Calculated properties

| compound | case | theory | remark | result |
|---|---|---|---|---|
| diamond (C) | C-C pair (C_i–C_i), charge 0, C1 symmetry, further mode above the host's phonon bands: the 6th highest of 8 calculated, largest on a C with 4 C as neighbours | DFT-r2SCAN | the defect has a further local mode, which wasn't calculated | harmonic wavenumber 1419 cm-1 |
| amorphous In-Ga oxide (In:Ga = 1:1) | O atom (bonded to 1 In and 2 Ga; 2.82 Å from the defect) at an O vacancy holding one H (charge +1; as H on metal; the missing O was bonded to 1 In and 2 Ga; nearest metals Ga at 1.6 Å, In at 2.2 Å, Ga at 2.8 Å, In at 3.4 Å and Ga at 3.6 Å) | LAK on r²SCAN geometries | such values missed their lab check; a learned potential made the glass; includes a lasting rearrangement of the glass | quadrupole coupling C_Q of ¹⁷O 5.34 MHz |
| the reaction Al(CH3CH(CH2)CH3)2(acac)* → Al(CH3CH(CH2)CH3)(acac)* + CH3CH(CH2)CH3* on Al-terminated NiAl(100) | acac: acetylacetonate | harmonic transition-state theory on rev-vdW-DF2 | this method missed its lab check on barriers | log10 of the forward rate constant in s⁻¹ (200 °C) 8.0; log10 of the forward rate constant in s⁻¹ (300 °C) 8.8; log10 of the forward rate constant in s⁻¹ (400 °C) 9.4; log10 of the backward rate constant in s⁻¹ (300 °C, per site at unit coverages) 2.0; log10 of the reaction probability per collision from the gas (300 °C) 0.0 |
| gas-phase formation of SiH2ISiHCl2 and HI from SiH2I2 and SiH2Cl2 by silylation | - | CCSD(T)//ωB97X-D3(BJ) | not checked against measurements; its basis overbinds saddles with such heavy atoms, so the barrier is probably too low | activation enthalpy at 298 K (from separated reactants, singlet path) 220.0 kJ/mol |